First-principles data

Crystal  Symmetry  Method  Calculated band-gap energy [eV]
MgPb2SSe2  P3m1  SCAN+rVV10  0.6
ordered Cs1.5Rb0.5LiSb  Pm  HSE06  1.4
Sc2Rh3Ga  P-3m1  HSE06  0.0
ordered Cs0.5K0.5HfTe2  Pm  r2SCAN  0.0